Calculated properties

When LaOPZn (R-3m, rhombohedral) is calculated with PBEsol (remark: doubtful), the static dielectric constant is 20.1.
We ran PBEsol on Li2SrTiO4 (I-42m) (on the lattice of Li2BaTiO4) and found that its static dielectric constant is 12.4.
We ran r2SCAN on Ra2LaSbO6 (R-3) (remark: doubtful: the cell may not be fully relaxed) and found that its static dielectric constant is 22.8.
When BaCdS2O8 (R-3) is calculated with r²SCAN+D4, the static dielectric constant is 7.9.
When Cl2FK (P4/mmm, tetragonal) (on the lattice of RbCl2F) is calculated with LDA, the static dielectric constant is 16.1.
When CdHfO3 (R-3, rhombohedral) (on the lattice of MgHfO3) is calculated with PBEsol, the static dielectric constant is 12.2.
When Sc2Se3 (P21/m) is calculated with r2SCAN, the static dielectric constant is 17.2.
We ran r2SCAN on BeCdSe2 (Cm, monoclinic) (-2.25% biaxial strain in the (010) plane) and found that its static dielectric constant is 9.3.
We ran PBEsol on AsBr3Sr3 (Pm-3m, cubic) and found that its static dielectric constant is 10.7.
When As2B5P3 (R3m, rhombohedral) is calculated with PBEsol, the static dielectric constant is 9.6.
When rutile MgF2 (P42/mnm) is calculated with r²SCAN+D4, the static dielectric constant is 5.1. When MgF2 (P42/mnm) is measured, the static permittivity is 5.5.
When LiNaNb2S4 (P-3m1, trigonal) is calculated with PBEsol, the static dielectric constant is 13.6.